Calculated properties

[DFT-r2SCAN] Ti10Ge7 (space group P-31m, #162), manganese incorporated on the titanium sublattice (Mn_Ti) (site 2 of 3), sublattice concentration 1/20: electronic density of states near the Fermi level (within about 0.4 eV) = 0.636 states/eV per atom, spin polarization P close to the Fermi level = 3.36 %, total magnetization of the cell = 1.25 μ_B, max. atomic spin moment ms = 3.378 μ_B
[DFT-r2SCAN] AuAg5In2 (space group Pbam), Cd substituting for Ag (site 3 of 3), 1 in 20: electronic density of states near the Fermi level (within about 0.4 eV) = 0.275 states/eV per atom
[DFT-r2SCAN] Sr2AgGa (space group P21/m, #11), neutral gallium vacancy (V_Ga), calculated in a cell of 32 atoms: electronic density of states near the Fermi level (within about 0.4 eV) = 0.666 states/eV per atom
[OFR2] ScIn2S4 (space group Imma), neutral Cu interstitial, 28-atom cell: electronic density of states near the Fermi level (within about 0.4 eV) = 0.281 states/eV per atom
[DFT-PBEsol] D019 MoIr3, tantalum incorporated on the molybdenum sublattice (Ta_Mo), sublattice concentration 1/6: electronic density of states near the Fermi level (within about 0.4 eV) = 0.569 states/eV per atom
[DFT-r2SCAN] Pt7Ag6 (space group R-3m, #166): electronic density of states near the Fermi level (within about 0.4 eV) = 0.478 states/eV per atom
[r²SCAN+SOC] La2Pt3Sn (space group P63/mmc, #194), antimony incorporated on the tin sublattice (Sb_Sn), sublattice concentration 1/6: electronic density of states near the Fermi level (within about 0.4 eV) = 0.636 states/eV per atom
[optB88-vdW] A15 Ta3Au (space group Pm-3n, #223), zirconium incorporated on the tantalum sublattice (Zr_Ta), sublattice concentration 1/24 (remark: doubtful: the average over energy may be far from the value at the Fermi level itself, and can even change the other way): electronic density of states near the Fermi level (within about 0.4 eV) = 1.101 states/eV per atom
[AM05] YAgAl (space group P-6m2, #187): electronic density of states near the Fermi level (within about 0.4 eV) = 0.632 states/eV per atom
[SCAN+rVV10] V2FeS4 (space group Pm): electronic density of states near the Fermi level (within about 0.4 eV) = 0.543 states/eV per atom
[DFT-HSE06] Nb5TiC6 (space group C2/m, #12): electronic density of states near the Fermi level (within about 0.4 eV) = 0.266 states/eV per atom
[DFT-PBEsol] Ta3W2Mo3 (space group R-3m, #166), neutral boron in an interstitial position (B_i), calculated in a cell of 32 atoms: electronic density of states near the Fermi level (within about 0.4 eV) = 0.528 states/eV per atom
[DFT-HSE06] V3Mo2Ru (space group P4/mmm), Mn substituting for Ru, 1 in 4: electronic density of states near the Fermi level (within about 0.4 eV) = 0.455 states/eV per atom
[DFT-HSE06] TiTaW (space group P3m1, #156), hafnium incorporated on the tantalum sublattice (Hf_Ta), sublattice concentration 1/9: electronic density of states near the Fermi level (within about 0.4 eV) = 0.775 states/eV per atom
[DFT-r2SCAN] Y2Pt9Sb (space group P4/mmm, #123), titanium incorporated on the yttrium sublattice (Ti_Y), sublattice concentration 1/4: electronic density of states near the Fermi level (within about 0.4 eV) = 0.437 states/eV per atom
[DFT-PBEsol] Cd7SnS2Se6 (space group Cm, #8), neutral cadmium vacancy (V_Cd) (site 6 of 7), calculated in a cell of 32 atoms (remark: doubtful: it relaxed to a cell whose proportions differ from the given one's by over 8%): electronic density of states near the Fermi level (within about 0.4 eV) = 0.187 states/eV per atom
[DFT-HSE06] BaRhZn2 (space group R3m, #160): electronic density of states near the Fermi level (within about 0.4 eV) = 0.415 states/eV per atom
[DFT-HSE06] Ta3Nb3Pt2 (space group R32), neutral Nb vacancy, 32-atom cell: electronic density of states near the Fermi level (within about 0.4 eV) = 0.659 states/eV per atom
[DFT-HSE06] Hf2CN (space group R3m, #160), neutral carbon vacancy (V_C), calculated in a cell of 28 atoms: electronic density of states near the Fermi level (within about 0.4 eV) = 0.320 states/eV per atom
[DFT-PBEsol] NbFeNiGa (space group I-4m2, #119), zinc incorporated on the iron sublattice (Zn_Fe), sublattice concentration 1/8: electronic density of states near the Fermi level (within about 0.4 eV) = 0.724 states/eV per atom, total magnetization of the cell = 0.044 μ_B
[optPBE-vdW] Fe3Si (space group Fm-3m, #225), cobalt incorporated on the silicon sublattice (Co_Si), sublattice concentration 1/8: electronic density of states near the Fermi level (within about 0.4 eV) = 0.891 states/eV per atom, spin polarization P close to the Fermi level = -4.12 %, total magnetization of the cell = 44.91 μ_B, max. atomic spin moment ms = 2.472 μ_B
[r²SCAN+SOC] La2Rh4CuSn3 (space group P-4m2, #115), neutral tin vacancy (V_Sn) (4-fold site), calculated in a cell of 30 atoms: electronic density of states near the Fermi level (within about 0.4 eV) = 0.537 states/eV per atom
[r²SCAN+rVV10] Sc3Co2In4 (space group P-6, #174), rhodium incorporated on the cobalt sublattice (Rh_Co) (6-fold site), sublattice concentration 1/6: electronic density of states near the Fermi level (within about 0.4 eV) = 0.461 states/eV per atom, spin polarization P close to the Fermi level = -8.21 %, total magnetization of the cell = 1.575 μ_B, max. atomic spin moment ms = 1.056 μ_B
[DFT-PBEsol] Ag4CuIn (space group P3m1, #156): electronic density of states near the Fermi level (within about 0.4 eV) = 0.280 states/eV per atom
[DFT-r2SCAN] MnCo5Ga6 (space group Immm, #71): electronic density of states near the Fermi level (within about 0.4 eV) = 0.450 states/eV per atom, spin polarization P close to the Fermi level = -0.21 %, max. atomic spin moment ms = 3.397 μ_B
[DFT (LDA)] MoPtNi4 (space group F-43m, #216), cobalt incorporated on the nickel sublattice (Co_Ni), sublattice concentration 1/16: electronic density of states near the Fermi level (within about 0.4 eV) = 0.999 states/eV per atom
[WC] CaMg2Ir (space group Cmcm, #63), lead incorporated on the magnesium sublattice (Pb_Mg), sublattice concentration 1/16: electronic density of states near the Fermi level (within about 0.4 eV) = 0.472 states/eV per atom
[BEEF-vdW] RhPdGa (space group I4mm, #107), neutral rhodium on the gallium site (Rh_Ga), calculated in a cell of 27 atoms: electronic density of states near the Fermi level (within about 0.4 eV) = 0.802 states/eV per atom
[DFT (LDA)] MgAu8Ga2 (space group P-1, #2), neutral magnesium on the gallium site (Mg_Ga), calculated in a cell of 33 atoms: electronic density of states near the Fermi level (within about 0.4 eV) = 0.259 states/eV per atom
[DFT-r2SCAN] Ti4GaGe7 (space group C2, #5), lead incorporated on the germanium sublattice (Pb_Ge) (site 1 of 5), sublattice concentration 1/28: electronic density of states near the Fermi level (within about 0.4 eV) = 0.285 states/eV per atom
[DFT-HSE06] Cr2B (space group Fddd, #70): electronic density of states near the Fermi level (within about 0.4 eV) = 0.475 states/eV per atom
[HISS] MoPd12 (space group Im-3, #204), neutral molybdenum interstitial (Mo_i), calculated in a cell of 26 atoms: electronic density of states near the Fermi level (within about 0.4 eV) = 0.539 states/eV per atom